a-InZnO (In:Zn = 1:5), O atom (bonded to 1 In and 3 Zn at 1.92 to 2.11 Å), defect-free, quenched sample 1 by LAK on r2SCAN geometries (remark: such values missed their lab check; a learned potential made the glass) => oxygen-17 quadrupolar coupling C_Q -1.91 MHz
aqueous Si(OH)3-CH2SiH3 + H2O reaction (Si–C cleavage, cluster model of SiC or SiCO), 3 further explicit waters, in pure water, associative path by ωB97M-V/SMD//B3LYP-D4 (remark: this method missed its lab check) => effective activation Gibbs energy at 25 °C (maximum rise above the lowest preceding minimum, reactants included) 183.2 kJ mol⁻¹, log10 of the pseudo-first-order Eyring rate constant per bond in s⁻¹ at 25 °C in pure water -19.3
free-standing (0001) film of 4 cation layers cut from hexagonal (P-3m1) La2O3, indexed on a 3.9 × 3.9 × 6.1 Å cell, in-plane lattice relaxed, with areas as cut, bare by r2SCAN+rVV10 (remark: not checked against measurements) => average bond length d_avg of surface O coordinated to 3 metal atoms 2.32 angstrom, average Bader charge of 3-fold coordinated surface O -1.36 e
vapor-phase ligand metathesis of NbCl5 with AlH(CH3)2 giving NbHCl4 and Al(CH3)2Cl by ωB97X-D3(BJ) => relative entropy ΔS of the singlet TS in step 2 of 2 at 298 K and 1 bar (separated reactants as zero) -182.0 J/(mol K), zero-point part of the activation enthalpy with respect to the separated reactants in step 2 of the 2-step singlet mechanism 10.9 kJ mol⁻¹
gas-phase ion-pair formation e⁻ + ZrCl3(OSiMe3) → ZrCl2(OSiMe3)⁺ (rearranged) + Cl⁻ + e⁻ by PBE0-D3(BJ)//ωB97X-D3(BJ) (remark: not checked against measurements) => thermochemical threshold at 0 K 8.07 eV
hydroxylated (0001) surface of α-Al2O3 with a bridging OH density of 15.3 nm⁻², reaction O-H* + ZnEt2 → O-ZnEt* + C2H6 (first ligand exchange), 1.37 nm² cell by r2SCAN+rVV10 => zero-point energy correction to the activation energy from the adsorbed state -0.12 eV, zero-point vibrational energy (ZPVE) correction to the TS energy, relative to the separated reactants -0.12 eV, ΔE_ZPE of adsorption, prior to reaction 0.01 eV, zero-point vibrational contribution to the energy of reaction, from isolated reactants to isolated products -0.02 eV
MnP-type RhSb, r2SCAN structure, axes b < a < c by r2SCAN + SOC + Boltzmann transport with a constant mean free path (remark: the same calculation in r2SCAN missed its lab check; the mean Hall coefficient's sign depends on the scattering that is assumed) => initial slope dρ_H/dB of the ordinary Hall resistivity for B ∥ a at 295 K (negative if electron-like) 1.63 ×10⁻¹⁰ m³/C, normal Hall coefficient at 295 K (low field along b, negative for n-type conduction) -4.48 ×10⁻¹⁰ m³/C, initial slope dρ_H/dB of the ordinary Hall resistivity at 295 K for B ∥ c (negative if electron-like) 0.820 ×10⁻¹⁰ m³/C, direction-averaged ordinary low-field Hall coefficient RH at 295 K (negative for electrons) -0.674 ×10⁻¹⁰ m³/C
gaseous TaF5(C2H4) by PBE0-D3(BJ) => permanent dipole moment 2.63 D, HOMO level -9.54 eV, computed E_gap (HOMO-LUMO) 7.20 eV, zero-point energy (ZPE) 170.3 kJ mol⁻¹, S°(298 K) 430 J/(mol K), harmonic wavenumber of the most intense infrared absorption 647 cm-1
the reaction CHNH2* → CHNH* + H* on Al/Ni-terminated NiAl(110) by RPBE//rev-vdW-DF2 (remark: not checked against measurements) => surface reaction energy ΔE, each adsorbate in its own cell -0.13 eV
HfO2 in the antipolar Pbca structure with a cation-site Si doping level of 6.25%, clamped to the polar phase's (111) plane at +1% biaxial strain, in its own lowest orientation, one quasi-random Hf30Si2O64 cell by DFT-LDA (remark: not checked against measurements) => ΔE relative to the polar Pca2_1 film 21.0 meV per formula unit
H/Si(110) surface, H-covered everywhere but the reaction site, reaction Si2H6(g) → SiH3* + SiH3* (dissociative adsorption; SiH3 goes to the Ge atom and SiH3 to the Si atom) at two bonded surface atoms (bare Si and bare Ge), 1.25 nm² cell by r2SCAN+rVV10 => zero-point energy correction to the activation energy from the adsorbed state -0.04 eV, zero-point vibrational energy (ZPVE) correction to the TS energy, relative to the separated reactants -0.01 eV, ΔE_ZPE of adsorption, prior to reaction 0.03 eV, ZPE(product) − ZPE(separated reactants) 0.08 eV
clean molybdenum (110) surface, reaction Hf(NMe2)4 → Hf(NMe2)3* + NMe2* (Hf(NMe2)4 = tetrakis(dimethylamido)hafnium) at a full inhibitor layer of ethanol (bound by EtOH → C2H5O* + ½ H2; 5.9 per nm²), less one molecule per cell,, 1.54 nm² cell, gas at 10 Pa by transition-state theory on rev-vdW-DF2//r2SCAN+rVV10 (remark: not checked against measurements; a product has no bond to the surface, and might desorb; the inhibitors move aside, over an unknown barrier; the product can fall back, so it assumes a further step that takes 1 s; the reference layer relaxed to a lower form; with estimated vibrations) => log10 of the site-normalized net reaction rate in s⁻¹ at 150 °C, with competing channels neglected -34.9, log10 of the site-normalized net reaction rate in s⁻¹ at 250 °C, with competing channels neglected -31.9, log10 of the site-normalized net reaction rate in s⁻¹ at 350 °C, with competing channels neglected -29.8
organosilicate glass (SiCOH) with CH2 as a quarter of its bridges (modelled as Si32C16O48H32), reaction Si-C + H2 → Si-H + H-C of one molecule with one Si-C bond, at the bond with the lowest transition state found by r2SCAN on r2SCAN+rVV10 geometries (remark: barely checked against measurements; the glass is a bond-switching model; probably about 0.2 eV too low, to judge by coupled cluster on molecules) => Ea (from the molecule's lowest state next to the bond) 2.58 eV
gaseous AgF2, name: silver difluoride by B2GP-PLYP-D3(BJ)//ωB97X-D3(BJ) => vertical ionisation energy (VIE) 12.86 eV
a-InGaZnO4 (low density, 5.53 g/cc), O atom (of a hydroxyl; neighbours Zn at 1.98 Å (which has 4 O), In at 2.15 Å (5 O), In at 2.49 Å (6 O); H at 1.020 Å; 1.02 Å from the defect) at interstitial H (charge +1; as a hydroxyl; nearest metals Zn at 2.3 Å, Ga at 2.5 Å, In at 2.6 Å, Zn at 2.8 Å and In at 2.9 Å) by r2SCAN ΔSCF (remark: a learned potential made the glass; without the cell's charged background, about 0.2 eV higher per unit of positive charge) => O 1s core-level binding energy shift relative to the O average in the defect-free film 1.27 eV
Br-modified (100) Si (2×1 reconstruction, starting termination of one H per dimer atom, 1.7 Br-for-H substitutions per nm²), recoil ejection of Br from the surface, kick along the outward normal to the Br atom, which has 1 Br-Si bond to the surface and is outermost, 1.18 nm² cell at 0 K, one trajectory after a recoil of 4.947 eV by r2SCAN molecular dynamics => instantaneous restoring force experienced by Br at time 16.19 fs 2.17 eV/Å, instantaneous restoring force experienced by Br at time 33.79 fs 2.14 eV/Å, instantaneous restoring force experienced by Br at time 53.59 fs 1.88 eV/Å, instantaneous restoring force experienced by Br at time 77.79 fs 1.42 eV/Å, instantaneous restoring force experienced by Br at time 110.79 fs 0.52 eV/Å
bare (100)-oriented TiN surface, ordered monolayer of the thiol C4H10S (R-SH → RS* + ½ H2, R = butyl), 3.2 molecules per nm², 2 per cell by BEEF-vdW on rev-vdW-DF2 geometries (remark: this kind of calculation missed its lab check; such changes were mostly too negative) => ΔWF upon coating 0.89 eV
aqueous conversion of [Pt(C2H7NO)(H2O)2]²⁺ (square planar, singlet, ligand bound by 1 alcohol OH and 1 amine N, protonated at coordinated alcohol O) to [Pt(C2H7NO)(H2O)3]²⁺ (square planar, singlet, ligand bound by 1 amine N, protonated at alcohol O), balanced by liquid water; ligand, in any protonation state: ethanolamine by ωB97M-V/SMD//B3LYP-D4 with 12 explicit outer waters and a learned potential's vibrations (remark: not checked against measurements; unsure by about 10 kJ/mol) => standard Gibbs energy change (ΔG°, 25 °C) 15.0 kJ mol⁻¹
reaction 1/2 [RhCl(PF3)2]2(g) → Rh(s) + 2 PF3(g) + 1/2 Cl2(g) by rev-vdW-DF2 (remark: this method missed its lab check, putting depositions too far uphill) => electronic reaction energy ΔEr 1.91 eV, Gibbs free energy of reaction at 200 °C and 1 bar partial pressure of each gas 0.26 eV, Gibbs free energy of reaction at 300 °C and 1 bar partial pressure of each gas -0.05 eV, Gibbs free energy of reaction at 400 °C and 1 bar partial pressure of each gas -0.36 eV
Ruddlesden-Popper Ca3Ti2O7, (001) film at +2% biaxial strain, space group Cmc21, the ideal Ruddlesden-Popper cell's axes a ≤ b, single domain at 0 K and fixed strain by r2SCAN+rVV10 with PBEsol's Born charges and ε∞ (remark: this method missed its lab check; the cell is polar, so this may be a frozen ferroelectric's response) => mean zero-frequency dielectric permittivity ε(0) 51.4, static out-of-plane permittivity 22.7, a-axis static dielectric constant 65.8, static permittivity εb 65.8, static dielectric constant along c 22.7
C impurity at a coherent Ir(111)–Ru(0001) interface, one solute atom per 0.77 nm², matched at 1:1 surface cells, rotated by 0°, Ru strained by 0.5% and 0.5% by RPBE (remark: the same calculation in r2SCAN missed its lab check; an idealized interface, with no sites tried inside the Ru; the conductor would break within itself first) => Rice-Wang strengthening energy per solute atom (positive = strengthening, negative = embrittling), solute remaining on the Ir surface -1.68 eV
layered hexagonal (held flat) AlN with B on 12.5% of the cation sites and Y on 12.5% of the cation sites, stress-free, one quasi-random Al36B6Y6N48 cell by r2SCAN+rVV10 (remark: not checked against measurements) => total energy difference with respect to the wurtzite phase 278.2 meV per formula unit
breakup of free SiCl2(AsH3)⁻ (a cluster of weakly interacting fragments) into the SiCl2⁻ anion and neutral AsH3 by ωB97M-V//ωB97X-D3(BJ) (remark: not checked against measurements) => energy of dissociation at 0 K 0.17 eV
amorphous In-Ga-Zn-O (In:Ga:Zn = 1:3:6), O atom (bonded to 2 Ga and 2 Zn; 2.65 Å from the defect) at an O vacancy holding one H (charge -1; as H on metal; the missing O was bonded to 2 Ga and 1 Zn; nearest metals Ga at 1.8 Å, Zn at 2.0 Å, Ga at 2.4 Å, Zn at 2.5 Å and Zn at 3.1 Å) by r²SCAN (remark: not checked against measurements; a learned potential made the glass; it may ionize in a larger cell; metals trap two of the electrons, and in HSE06 such forms are almost never as stable as charge +1; without the cell's charged background, about 0.2 eV higher per unit of positive charge; with the core hole its sign may differ) => initial-state contribution to the O 1s binding energy shift from the average over O atoms in the defect-free film 0.62 eV, initial-state O 1s core-level binding energy shift relative to the same atom in the defect-free structure -0.31 eV